Calculated properties

r2SCAN+rVV10 run on wurtzite AlN containing 33.3 at.% yttrium relative to total cations, (0001) film, -3% biaxial strain, one Al32Y16N48 SQS finished: average Bader charge of Al = 2.49 e, average Bader charge of Y = 1.94 e, average Bader charge of N = -2.30 e
r2SCAN+rVV10 run on Hf0.5Zr0.5O2 (polar orthorhombic Pca2₁) doped with Al on 6.25% of the cation sublattice and charge-balanced by vacancies on 1.56% of O sites, (001) film, -1% biaxial strain, one Hf15Zr15Al2O63 SQS finished: average Bader charge of Al = 2.60 e, average Bader charge of Hf = 2.73 e, average Bader charge of Zr = 2.68 e, average Bader charge of O = -1.37 e
r2SCAN+rVV10 run on zinc blende AlN with Nd on 33.3% of the cation sites, stress-free, one quasi-random Al32Nd16N48 cell finished: average Bader charge of Al = 2.47 e, average Bader charge of Nd = 1.81 e, average Bader charge of N = -2.25 e
r2SCAN+rVV10 run on dual cation-doped m-ZrO2 (P21/c) with Al on 6.25% and Y on 6.25% of cation sites and charge-compensating vacancies on 3.12% of O sites, 0 GPa, Zr28Al2Y2O62 quasirandom supercell, single configuration finished: average Bader charge of Al = 2.59 e, average Bader charge of Zr = 2.67 e, average Bader charge of Y = 2.24 e, average Bader charge of O = -1.36 e
r2SCAN+rVV10 run on wurtzite Al0.67Sc0.33N doped with Si (18.8% of cation sites), charge-compensated by cation vacancies (6.25% of cation sites), 0 GPa, Al20Sc16Si9N48 quasirandom supercell, single configuration finished: average Bader charge of Al = 2.49 e, average Bader charge of Sc = 1.88 e, average Bader charge of Si = 3.15 e, average Bader charge of N = -2.26 e
r2SCAN+rVV10 run on ZrO2 (polar orthorhombic Pca2₁) doped with Al on 6.25% of the cation sublattice and charge-balanced by vacancies on 1.56% of O sites, in-plane lattice fixed to the polar phase's (111) plane at 0% biaxial strain, most stable orientation of this phase, one Zr30Al2O63 special quasirandom structure finished: average Bader charge of Al = 2.59 e, average Bader charge of Zr = 2.69 e, average Bader charge of O = -1.36 e
r2SCAN+rVV10 run on zinc blende AlN with Er on 41.7% of the cation sites, stress-free, one quasi-random Al28Er20N48 cell finished: average Bader charge of Al = 2.47 e, average Bader charge of Er = 1.87 e, average Bader charge of N = -2.22 e
r2SCAN+rVV10 run on layered hexagonal (held flat) Al0.83Sc0.17N with Lu on 12.5% of the cation sites, stress-free, one quasi-random Al34Sc8Lu6N48 cell finished: average Bader charge of Al = 2.51 e, average Bader charge of Lu = 1.92 e, average Bader charge of Sc = 1.88 e, average Bader charge of N = -2.33 e
r2SCAN+rVV10 run on wurtzite AlN with In on 8.33% of the cation sites, with the dopants filling whole columns along c, stress-free, Al44In4N48 cell finished: average Bader charge of Al = 2.50 e, average Bader charge of In = 1.56 e, average Bader charge of N = -2.42 e
r2SCAN+rVV10 run on halite-structured Al0.67Sc0.33N with a cation-site Ca occupancy of 12.5% and compensating nitrogen vacancies making up 4.17% of the N sublattice, 0 GPa, Al26Sc16Ca6N46 quasirandom supercell, single configuration finished: average Bader charge of Al = 2.50 e, average Bader charge of Sc = 1.88 e, average Bader charge of Ca = 1.40 e, average Bader charge of N = -2.25 e
r2SCAN+rVV10 run on In-La co-doped wurtzite AlN with 8.33% In and 8.33% La on the cation sites, 0 GPa, Al40In4La4N48 quasirandom supercell, single configuration finished: average Bader charge of Al = 2.49 e, average Bader charge of In = 1.54 e, average Bader charge of La = 1.79 e, average Bader charge of N = -2.35 e
r2SCAN+rVV10 run on layered hexagonal (held flat) Al0.67Sc0.33N with Ga on 16.7% of the cation sites, stress-free, one quasi-random Al24Sc16Ga8N48 cell finished: average Bader charge of Al = 2.51 e, average Bader charge of Sc = 1.88 e, average Bader charge of Ga = 1.69 e, average Bader charge of N = -2.16 e